Simulation summary

V_O with added Cl near the a-HfO2/a-SiO2 interface, distance from interface 1 into the amorphous HfO2: 0.3 Å by HSE06 (remark: one site in one model; a metastable level; this method missed its lab check) -> (+1/0) charge transition level above the VBM of amorphous HfO2 4.92 eV, (0/-1) charge transition level above the VBM of amorphous HfO2 2.83 eV